Q: What does rev-vdW-DF2 give for an ordered monolayer of the carboxylic acid C7H6O2 (R-COOH → RCOO* + ½ H2, R = phenyl) on clean Ir(111) (3.93 molecules per nm², 2 per cell) (remark: this kind of calculation missed its lab check)?
A: The monolayer thickness (from the uncoated surface's top atom to the molecules', not counting H) is 6.7 Å.

Task: estimate the rev-vdW-DF2 result for an ordered monolayer of the aminosilane C15H35NSi (O-H* + R-SiMe2(NMe2) → O-SiMe2R* + HNMe2, R = undecyl) on 4H-SiC(0001), with one OH on each top Si atom (2.44 molecules per nm², 1 per cell) (remark: this kind of calculation missed its lab check; on the hexagonally stacked one of this polytype's two terraces).
Answer: monolayer thickness (from the uncoated surface's top atom to the molecules', not counting H) 8.8 Å

Task: estimate the rev-vdW-DF2 result for an ordered monolayer of the alcohol C10H5F17O (R-OH → RO* + ½ H2, R = 1H,1H,2H,2H-perfluorodecyl) on bare Ni(111) (3.21 molecules per nm², 1 per cell) (remark: this kind of calculation missed its lab check).
Answer: monolayer thickness (from the uncoated surface's top atom to the molecules', not counting H) 11.9 Å

Q: What does rev-vdW-DF2 give for an ordered monolayer of the phosphonic acid C7H9O3P (R-PO(OH)2 → RPO3H* + H*, R = benzyl, H* on a surface anion) on adsorbate-free GaN(10-10) (3.04 molecules per nm², 1 per cell) (remark: this kind of calculation missed its lab check; protons moved, so the layer isn't quite the equation's product)?
A: The monolayer thickness (from the uncoated surface's top atom to the molecules', not counting H) is 6.4 Å.

Q: What does rev-vdW-DF2 give for an ordered monolayer of the thiol C12H23F3S (R-SH → RS* + ½ H2, R = 12,12,12-trifluorododecyl) on clean Pt(111) (5 molecules per nm², 1 per cell) (remark: this kind of calculation missed its lab check)?
A: The monolayer thickness (from the uncoated surface's top atom to the molecules', not counting H) is 16.3 Å.

Task: estimate the rev-vdW-DF2 result for an ordered monolayer of the phosphonic acid C11H23O3P (R-PO(OH)2 → RPO3H* + H*, R = undec-10-enyl, H* on a surface anion) on bare SnO2(110) in the rutile structure (4.66 molecules per nm², 2 per cell) (remark: this kind of calculation missed its lab check; sensitive to the slab's thickness; not every molecule is bonded to the surface; protons moved, so the layer isn't quite the equation's product).
Answer: monolayer thickness (from the uncoated surface's top atom to the molecules', not counting H) 13.8 Å

Task: estimate the rev-vdW-DF2 result for an ordered monolayer of the carboxylic acid C12H22O2 (R-COOH → RCOO* + ½ H2, R = undec-10-enyl) on bare Au(111) (3.92 molecules per nm², 2 per cell) (remark: this kind of calculation missed its lab check; without the herringbone reconstruction).
Answer: monolayer thickness (from the uncoated surface's top atom to the molecules', not counting H) 12.7 Å

Task: estimate the rev-vdW-DF2 result for an ordered monolayer of the phosphonic acid C10H6F17O3P (R-PO(OH)2 → RPO3H* + ½ H2, R = 1H,1H,2H,2H-perfluorodecyl) on adsorbate-free θ-phase TaN(0001) with Ta as the top layer (3.84 molecules per nm², 2 per cell) (remark: this kind of calculation missed its lab check; a head's P has sunk onto the metal, so it's no plain phosphonate; a packing that reacted further is lower, so the layer may not last; a proton has passed between the heads, so the equation gives their average form).
Answer: monolayer thickness (from the uncoated surface's top atom to the molecules', not counting H) 15.6 Å

Task: estimate the rev-vdW-DF2 result for an ordered monolayer of the sulfonic acid C6H6O3S (R-SO3H → RSO3* + H*, R = phenyl, H* on a surface anion) on bare La2O3(0001) in its hexagonal polymorph (4.99 molecules per nm², 2 per cell) (remark: this kind of calculation missed its lab check; includes a rearrangement of the surface).
Answer: monolayer thickness (from the uncoated surface's top atom to the molecules', not counting H) 6.6 Å

Q: What does rev-vdW-DF2 give for an ordered monolayer of the phosphonic acid C4H11O3P (R-PO(OH)2 → RPO3H* + ½ H2, R = butyl) on bare Pd(111) (5.09 molecules per nm², 1 per cell) (remark: this kind of calculation missed its lab check; r2SCAN+rVV10's magnetism here may be an artefact)?
A: The monolayer thickness (from the uncoated surface's top atom to the molecules', not counting H) is 7.5 Å.

Q: What does rev-vdW-DF2 give for an ordered monolayer of the thiol C10H5F17S (R-SH → RS* + ½ H2, R = 1H,1H,2H,2H-perfluorodecyl) on bare Nb(110) (2.61 molecules per nm², 1 per cell) (remark: this kind of calculation missed its lab check)?
A: The monolayer thickness (from the uncoated surface's top atom to the molecules', not counting H) is 12.0 Å.

Task: estimate the rev-vdW-DF2 result for an ordered monolayer of the amine C10H6F17N (R-NH2 → RNH2*, R = 1H,1H,2H,2H-perfluorodecyl) on bare NiAl(110) (3.46 molecules per nm², 2 per cell) (remark: this kind of calculation missed its lab check).
Answer: monolayer thickness (from the uncoated surface's top atom to the molecules', not counting H) 13.8 Å